| compound | symmetry | case | functional | remark | result |
|---|---|---|---|---|---|
| Mo(110): cyclo[CH2CH2CH2CH2CH]* → cyclo[CH2CH2CH2CHCH]* + H* | - | - | rev-vdW-DF2 | - | C–H distance in the transition state, breaking bond 1.53 angstrom; modulus of the imaginary harmonic frequency of the transition structure on a rigid slab 940 cm-1; net charge on the adsorbate at the saddle point (Bader partitioning) -0.64 e; ZPE difference between transition state and initial state -0.14 eV |
| Y | P63/mmc | slip by 1/3[-1-123] on (11-22) | LDA on r2SCAN geometries | not checked against measurements | unstable stacking-fault energy, relaxed only along the normal 703 mJ/m² |
| nitrogen-on-oxygen substitutional defect in In2O3 (amorphous) | - | charge +1, as N bonded to an O, with O bonded to In at 2.19 Å, In at 2.26 Å, In at 2.47 Å, and N bonded to In at 2.15 Å, In at 2.17 Å, In at 2.24 Å | DFT-r2SCAN | a learned potential made the glass | O–N bond length 1.516 angstrom; highest harmonic wavenumber of the defect with the host atoms frozen 775 cm-1; Bader partial charge on that oxygen -0.89 e; Bader partial charge on that nitrogen -0.88 e |
| interstitial H in amorphous In-Ga-Zn oxide (In:Ga:Zn = 10:1:1) | - | mean over 4 sites with 1 In around the site | DFT-HSE06 | a learned potential made the glass; probably too shallow; leaves out levels buried in the valence band | occupied KS level of H measured from the conduction-band minimum, q = -1 -1.60 eV |
| Zn and Hf co-doped wurtzite GaN (4.17% and 4.17% of cation sites, respectively) | - | zero stress, one Ga44Zn2Hf2N48 SQS supercell, best unconstrained minimum-energy path found for switching 48 f.u. | r2SCAN+rVV10 | not checked against measurements | ferroelectric switching energy barrier 116.6 meV per formula unit |
| BSG dielectric containing four boron atoms per 15 silicon atoms (represented by Si30B8O72) | - | reaction Si-O + HF → Si-F + H-O of one molecule with one Si-O bond, representative scissile bond of 1.63 Å, attacked Si center 4-fold coordinated by O, departing O 2-fold by Si with a bond angle of 126° | PBE0-D3(BJ) on r2SCAN+rVV10 geometries | the glass is a bond-switching model | theoretical band gap at Γ of the host cell before the molecule is added 8.24 eV; theoretical supercell band gap at Γ with the unreacted molecule nearby 8.22 eV; theoretical Γ-point electronic gap of the cell in the reaction's final state 8.23 eV |
| amorphous HfO2 with 6.7 OH per nm² | - | surface O atom (bonded to 4 Hf; 3.2 Å below the surface's top heavy atom; one of 2 alike) | r2SCAN on r2SCAN+rVV10 geometries | one small patch, and a learned potential made the glass | ground-state partial charge on O from Bader analysis -1.30 e; O Bader charge (core-hole state, incl. hole charge) -0.79 e; peak-to-peak variation of the initial-state oxygen 1s shift among like atoms 0.18 eV |
| a-Al2O3 with 7.2 F/nm² | - | reaction MoF6 → MoF5* + F*, cell footprint 1.11 nm² | r2SCAN+rVV10 | one patch of a glass that a learned potential made; the slab has a lower form | d(Mo–O) of the new bond in the product 1.80 angstrom; d(F–Al) of the new bond in the product 1.66 angstrom |
| OsSi | Pm-3m | site-exchange disorder, LRO parameter 0.75, ordered = 1, random = 0 | r2SCAN on PBEsol geometries | run without spin, though such a defect may be magnetic; the lattice partly rebuilt itself on relaxing | approximate Si share of the projected DOS at the Fermi level 13 %; approximate Os share of the projected DOS at the Fermi level 87 % |
| stepped Cu(100) with a single Cu adatom and a close-packed step having W at every second edge position | - | - | DFT-PBEsol | the same calculation in r2SCAN+rVV10 missed its lab check on metal adatoms; the added element's arrangement is assumed | E_ads(step foot) relative to the gas-phase atom (negative = exothermic) -3.949 eV |
| reduced-density amorphous InGaZnO4 (ρ = 5.24 g cm⁻³) | - | O atom (bonded to 2 Ga and 1 Zn at 1.83 to 1.95 Å), sample 4, generated by quenching, no defect introduced | HSE06 on r2SCAN geometries | such values missed their lab check; a learned potential made the glass | C_Q (e²qQ/h) of ¹⁷O 5.60 MHz |
| neutral Si–N hydrolysis of Si(NH2)2F-NHSiH3 (Si3N4 cluster model) in water | - | no further explicit waters, etchant at 1 mol/L, associative path | r2SCAN-D4/SMD//B3LYP-D4 | this method missed its lab check | ΔG_RC relative to isolated reactants (T = 25 °C) 6.4 kJ/mol; free energy of TS1 (Si–O formation with H transfer) relative to the isolated reactants at 25 °C 76.5 kJ/mol; G(first intermediate, adduct) − G(separated reactants) at 25 °C -35.7 kJ/mol; ΔG(separated reactants → TS2) at 25 °C (H transfer) 67.6 kJ/mol; free energy of intermediate 2 (an adduct) with respect to the isolated reactants at 25 °C 27.2 kJ/mol; free energy of the third transition state (Si-N bond breaking) with respect to the isolated reactants at 25 °C 32.5 kJ/mol |
| iron–tungsten neutral-atom pair in isolation | - | lowest state found, referenced to the free atoms | scalar-relativistic MP2 | not checked against measurements; lacks spin-orbit coupling, which matters here; less sure, as one determinant describes the pair poorly; far from CCSD(T), as second order isn't enough | pair interaction energy at an interatomic distance of 1.5 Å -2.447 eV |
| pseudomorphic Ag on monolayer MoS2 | - | - | r2SCAN+rVV10 | - | in-plane biaxial strain relative to the film's own bulk fcc (111) (positive = tensile) 10.0 % |
| OH/H-terminated AlN(10-10) (one OH on each surface Al, one H on each surface N) | - | band of the torsion of OH bonded to Al (6 modes per cell), cell covering 0.9 square nanometres | DFT-PBEsol | less sure, as it couples to atoms that were held | harmonic band position averaged over modes with intensities as weights 512 cm-1 |
| α-Si3N4 | - | lithium-for-silicon substitution, at the 6c position, 4 × N at ⟨d⟩ = 1.74 Å | DD-RSH-CAM | this charge state isn't settled | nearest-neighbour Li–N distance, charge state -3 1.89 angstrom; off-centre displacement of the Li atom at charge -3 0.05 angstrom |
| splitting of the germanium–hydrogen bond of Ge(SiH3)2(OH)–H (a cluster mimicking SiGe) by the OH⁻ anion in water | - | 3 added explicit waters, c(etchant) = 1 mol/L, along the associative path | PBE0-D3(BJ)/SMD//B3LYP-D4 | this method missed its lab check; rough, as its top isn't a saddle; ωB97M-V's barriers for Ge and SiGe are far above those from measured etch rates | activation free energy at 25 °C (largest rise from the reactants or any earlier minimum) 100.9 kJ/mol; log10 of the Eyring rate constant per bond (s⁻¹) at 25 °C and 1 M etchant -4.9 |
| monoclinic ZrO2 | - | vacant oxygen site next to the hydrogen interstitial, charge -2, spin 1/2, on the O site with 4 Zr at a mean 2.21 Å, about C1 symmetry, nucleus: O with 4 Zr at 2.13 to 2.29 Å, 2.29 Å from the atom with the most spin | DFT-HSE06 | - | principal component of A(¹⁷O) with the smallest absolute value -0.24 MHz; principal component of A(¹⁷O) with the second-largest magnitude -1.04 MHz; ¹⁷O A-tensor eigenvalue of largest magnitude -9.72 MHz; core contribution to the ¹⁷O Fermi contact term 1.35 MHz |
| B-doped Ru(0001) (one substitutional dopant, site 2.1 Å below the surface) | - | - | rev-vdW-DF2 | - | z(B) − z(top atoms of clean surface) -2.02 angstrom; off-site relaxation distance of boron 0.62 angstrom; d_min(B–Ru) 2.25 angstrom; Bader charge of the boron atom -0.01 e; largest atomic displacement in the host lattice 0.18 angstrom |
| amorphous SiO2 with 4.1×10¹⁴ OH/cm² | - | ZrCl4 adsorbed on a full inhibitor layer of (dimethylamino)trimethylsilane (bound by SiMe3(NMe2) + H* → SiC3H9* + C2H7N; 2.8 per nm²), cell footprint 1.45 nm² | transition-state theory on ωB97M-V//r2SCAN+rVV10 | not checked against measurements; one patch of a glass that a learned potential made; the slab has a lower form; with estimated vibrations | Arrhenius activation energy of molecular desorption at 250 °C 0.53 eV; decadic logarithm of the molecular desorption rate constant in s⁻¹ at 150 °C 10.0; decadic logarithm of the molecular desorption rate constant in s⁻¹ at 250 °C 11.2; decadic logarithm of the molecular desorption rate constant in s⁻¹ at 350 °C 12.0 |
| two-layer H-MoTe2 slab with parallel orientation and AbA-BcB stacking order | - | under a normal load of 4 GPa, stacking sequence read from the bottom, uppercase = anion | optB86b-vdW | not checked against measurements | theoretical E_g 0.61 eV |
| amorphous indium zinc oxide with an atomic In:Zn ratio of 1:1 | - | In atom (with a share of the trapped electrons; neighbours O at 2.11, 2.16, 2.16, 2.25 and 2.27 Å; nearest metal In at 2.82 Å; 3.74 Å from the defect) at an O vacancy holding one H (charge -1; as H on metal; the missing O was bonded to 1 In and 3 Zn; nearest metals Zn at 1.8 Å, Zn at 2.1 Å, In at 2.2 Å, Zn at 2.4 Å and Zn at 3.3 Å) | r2SCAN ΔSCF | not checked against measurements; a learned potential made the glass; it may ionize in a larger cell; metals trap two of the electrons, and in HSE06 such forms are almost never as stable as charge +1; without the cell's charged background, about 0.2 eV higher per unit of positive charge | XPS chemical shift ΔE_b of the In 3d level relative to its mean in the defect-free film -0.52 eV |
| dissociation of Al(CH3CH(CH2)CH3)F2* into AlF2* and CH3CH(CH2)CH3* on Al-terminated γ-TiAl(110) | - | - | harmonic transition-state theory on rev-vdW-DF2 | this method missed its lab check on barriers | base-10 logarithm of the forward reaction rate constant in s⁻¹ at 200 °C 6.7; base-10 logarithm of the forward reaction rate constant in s⁻¹ at 300 °C 7.7; base-10 logarithm of the forward reaction rate constant in s⁻¹ at 400 °C 8.5; log10 of the reverse rate coefficient in s⁻¹ per surface site at 300 °C, for unit coverages of the reacting species 11.9; log10 of the reaction probability per incident gas molecule at 300 °C 0.0 |
| amorphous In-Ga-Zn-O (In:Ga:Zn = 3:1:2) | - | H atom (neighbours Zn at 1.70 Å (which has 3 O), Zn at 1.92 Å (3 O), Ga at 2.00 Å (4 O); nearest O at 2.57 and 2.68 Å) at an O vacancy holding two H (charge +2; as one H on metal and a hydroxyl; the missing O was bonded to 1 In, 1 Ga and 2 Zn; nearest metals Zn at 1.7 Å, Ga at 2.0 Å, Zn at 2.1 Å, In at 3.0 Å and Ga at 3.4 Å) | HSE06 on r2SCAN geometries | such values missed their lab check, which had only other elements; a learned potential made the glass; includes a lasting rearrangement of the glass | ²H quadrupole coupling constant C_Q 0.045 MHz; asymmetry parameter η of the electric field gradient tensor 0.89 |